Computed values

Compound & System & Theory & Distance from Pb to N (the 3 nearest N) [Å] & Stretching force constant between Pb and N (the 3 nearest N) [eV/Å²] & Distance from Pb to N (the 4th nearest N) [Å] & Stretching force constant between Pb and N (the 4th nearest N) [eV/Å²] \\
\hline
GaN & Ga-site Pb, charge state -1 & DFT (r2SCAN) & 2.30 & 7.1 & 2.54 & 2.8 \\